Simulation summary

Within SOGGA11, Nb11Mo in Immm (remark: doubtful: it relaxed to a cell whose proportions differ from the given one's by over 8%) is found to have a density of states within about 0.4 eV of the Fermi energy of 1.207 states/eV per atom.

CuBa2O2F in No. 166 was studied in r2SCAN, where its theoretical min. direct gap equals 2.547 eV.

ordered LaGe0.25Si0.75 in No. 25 ((001)-plane biaxial strain: -0.75%) was studied in HSE06, where its density of states within about 0.2 eV of the Fermi energy equals 0.679 states/eV per atom, its E(ε) − E(0) equals 1.496 meV per atom and its mean biaxial stress (tension positive) equals -1.221 GPa.

Within PBEsol, VRbN2 in No. 227 (remark: doubtful) is found to have an average ε_∞ of 21.14 and a zero-frequency electronic refractive index (directional average) of 4.598.

Within rSCAN, Ag8V in No. 139 (constrained to the VPt8 lattice) is found to have a net spin moment of 0.4 μ_B/atom.

Ba2Cu6In in P-3m1 was studied in r²SCAN+D4+SOC, where its average volume per atom equals 20 Å^3/atom.

Within PBEsol, WY2 in No. 139 is found to have an average volume per atom of 25 Å^3/atom.

Within SevenNet-l3i5 (machine-learned potential), Al5NbTi6 in No. 65 (remark: doubtful: it relaxed to a cell whose proportions differ from the given one's by over 8%; without LO-TO splitting) is found to have a highest phonon wavenumber at q = 0 (without LO–TO splitting) of 345 cm^-1.

T′-La2CuO4 in I4/mmm (+1.6% biaxial strain in the (100) plane, other dimensions held) was studied in optB88-vdW, where its density of states within about 0.2 eV of the Fermi energy equals 0.160 states/eV per atom.

Within HSE06+D3(BJ), C6H4ClNO in P21 (at 1 GPa) (remark: doubtful) is found to have an effective mass of electrons of 5.93 mₑ.

Within LDA, SnAuSb in No. 216 is found to have an average volume per atom of 25 Å^3/atom.

ordered SrMg0.5Hg1.5 in No. 8 was studied in PET-OMat-S (machine-learned potential), where its formation energy per atom equals -0.4 eV/atom.

In4AlN3As2 in Cm (+2% uniaxial strain along [010]) was studied in r²SCAN+D3(BJ), where its density of states within about 0.2 eV of the Fermi energy equals 0.051 states/eV per atom.

Sc4BSb2 in No. 139 was studied in SevenNet-0 (machine-learned potential), where its VRH shear modulus G equals 29.30 GPa, its VRH Young's modulus equals 77.70 GPa, its stiffness matrix element C11 equals 126.4 GPa, its stiffness matrix element C12 equals 34.90 GPa, its stiffness matrix element C13 equals 51.92 GPa and its stiffness matrix element C33 equals 144.3 GPa.

W2AlInO8 in No. 164 was studied in AM05, where its average volume per atom equals 17 Å^3/atom.

Within HSE06, ordered Si0.125Ge0.875 in No. 8 is found to have a theoretical min. direct gap of 0.541 eV.